Simulation summary

Cu₄Sc [I4/m, tetragonal] by r2SCAN meta-GGA => reflectivity for light of wavelength 450 nm 52 %, reflectivity for light of wavelength 550 nm 59 %, reflectivity for light of wavelength 633 nm 62 %, reflectivity for light of wavelength 650 nm 63 %
Ru₄V₃Si [R3̄m, rhombohedral] by r2SCAN meta-GGA => V_zz(Si) -0.46 ×10²¹ V/m², silicon electric field gradient (EFG) asymmetry parameter 0.00
Al₂Zn₂Ag [R3̄m, rhombohedral] by r2SCAN meta-GGA => reflectivity for light of wavelength 450 nm 83 %, reflectivity for light of wavelength 550 nm 83 %, reflectivity for light of wavelength 633 nm 85 %, reflectivity for light of wavelength 650 nm 85 %
Pt₂YGe₂ [C2/m, monoclinic] by r2SCAN meta-GGA => Drude plasma frequency 4.83 eV, r.m.s. Fermi speed 6.90 ×10⁵ m/s, ρ_0λ product 16.1 ×10⁻¹⁶ Ω m², smallest principal plasma frequency 4.19 eV, maximum plasma energy ħω_p 5.88 eV, product of resistivity and electron mean free path along the most favourable axis 11.9 ×10⁻¹⁶ Ω m²
Ag₄Mg₂YLa [R3̄m, rhombohedral] by r2SCAN meta-GGA => Ag 4d PDOS per atom integrated over occupied states 9.8, band center ε_4d − E_F of occupied Ag states -5.15 eV
Ga₃Ta₂Ti₄C₃ [C2/c, monoclinic] by r2SCAN meta-GGA => bulk modulus B_0 167 GPa
Zn₃Ag₂Y [P6/mmm, hexagonal] by r2SCAN meta-GGA => dip position in the reflection spectrum 470 nm, reflectance at the dip 40 %
TiCrTe₄ [C2/m, monoclinic] by r²SCAN+rVV10 => volume dependence of the magnetic moment, ∂ln m/∂ln V 0.34, bulk modulus under hydrostatic loading 32.1 GPa